First-principles data

* Fe1 Sn2 (No. 140): r²SCAN total magnetic moment per atom 0.00 μB/atom
* Cu1 S2 Sb1 (No. 15): r²SCAN+rVV10 total magnetic moment per atom 0.00 μB/atom
* Mg1 N2 Zn2 (No. 73): r²SCAN total magnetic moment per atom 0.00 μB/atom
* Co1 Ge1 Mn1 (No. 62): PBEsol total magnetic moment per atom 1.19 μB/atom; vs observed: saturation moment per atom 1.38 μB (TiNiSi type)
* Lu6 O12 Te1 (No. 148): HSE06 total magnetic moment per atom 0.00 μB/atom
* Li1 O1 Pd2 Ti3 (No. 227): r²SCAN (remark: the magnetic order is undecided) total magnetic moment per atom 0.08 μB/atom
* NbGaSi (I41/amd): r²SCAN+D4 total magnetic moment per atom 0.00 μB/atom
* Cd2 Mg1 Sb2 (No. 164): r²SCAN+rVV10 total magnetic moment per atom 0.00 μB/atom
* As4 Ba2 Ga1 Mn3 (No. 21): r²SCAN total magnetic moment per atom 0.50 μB/atom
* Ga2 O5 Zn2 (No. 44): r²SCAN total magnetic moment per atom 0.00 μB/atom
* La2 Ni1 O6 Ti1 (No. 11): r²SCAN+U total magnetic moment per atom 0.00 μB/atom
* Ge3 S2 Se1 (No. 11): r²SCAN+rVV10 total magnetic moment per atom 0.00 μB/atom
* Cu1 O5 Pd4 (No. 84): r²SCAN+U (remark: the magnetic order is undecided) total magnetic moment per atom 0.10 μB/atom
* RbB2PO6 (Pna21): r²SCAN total magnetic moment per atom 0.00 μB/atom
* Be2TeSe (Pna21): HSE06 total magnetic moment per atom 0.00 μB/atom
* N1 Sc1 Zr3 (No. 221): r²SCAN total magnetic moment per atom 0.00 μB/atom
* In2 O6 Sn1 Ta2 (No. 12): HSE06 total magnetic moment per atom 0.00 μB/atom
* Ca1 In2 Ru1 Zr2 (No. 123): r²SCAN total magnetic moment per atom 0.00 μB/atom
* wurtzite MgS (No. 186): r²SCAN+rVV10 total magnetic moment per atom 0.00 μB/atom
* Ba1 O6 Ta4 (No. 123): r²SCAN total magnetic moment per atom 0.00 μB/atom
* Ge1 In2 Te3 (No. 71): r²SCAN total magnetic moment per atom 0.00 μB/atom
* Al1 Sb2 Ta5 (No. 140): PBEsol total magnetic moment per atom 0.00 μB/atom
* Cu3 S4 Si1 (No. 121): r²SCAN total magnetic moment per atom 0.00 μB/atom
* CrIr2V3O12 (Imma): r²SCAN+U (remark: the magnetic order is undecided) total magnetic moment per atom 0.17 μB/atom
* Mg1 N1 Na1 (No. 160): r²SCAN+rVV10 total magnetic moment per atom 0.00 μB/atom
* Ag3 As1 Se4 (No. 121): r²SCAN total magnetic moment per atom 0.00 μB/atom
* β-TaON: r²SCANh total magnetic moment per atom 0.00 μB/atom
* H1 La1 S1 (No. 187): r²SCAN total magnetic moment per atom 0.00 μB/atom
* B8 Ga2 Mg3 Sc2 (No. 164): r²SCAN total magnetic moment per atom 0.00 μB/atom
* B1 Ru1 (No. 194): r²SCAN total magnetic moment per atom 0.00 μB/atom
* Au2 S1 (No. 129): r²SCAN+rVV10 total magnetic moment per atom 0.00 μB/atom
* Be2 La3 N11 P4 (No. 100): r²SCAN total magnetic moment per atom 0.00 μB/atom